Calculated properties

A two-dimensional (2D) nanosheet of Te2As2S (bilayer, 0° twist, Te atop As) was studied in rVV10, where its electron affinity equals 4.4 eV.
A two-dimensional (2D) nanosheet of Sb2S2Te (two monolayers stacked with a 180° twist, sulfur above sulfur) was studied in r2SCAN+D3(BJ), where its electron affinity equals 4.8 eV.
A sheet of SnAt2 (two layers, turned 180°, At over Sn) was studied in LDA+SOC, where its electron affinity equals 4.2 eV.
Within HSE06@PBE, a sheet of Ag2BrI (two layers, turned 180°, I over a hollow) (remark: doubtful) is found to have an electron affinity of 4.5 eV.
Within r2SCAN, a two-dimensional (2D) nanosheet of LaFI2 (bilayer, one layer rotated by 180°, I directly above F) is found to have an electron affinity of 3.7 eV.
Within LDA, a two-dimensional (2D) nanosheet of SnMgSi2O6 (bilayer, 0° twist, Sn atop Mg) (remark: doubtful) is found to have an electron affinity of 1.2 eV.
A two-dimensional (2D) nanosheet of Ga2Mg2S5 (parallel-stacked bilayer with S directly above non-interfacial S) was studied in HISS, where its electron affinity equals 3.5 eV.
Within r2SCAN+D4, a two-dimensional (2D) nanosheet of lutetium oxide bromide (bilayer, 0° twist, Br atop Lu) is found to have an electron affinity of 3.2 eV.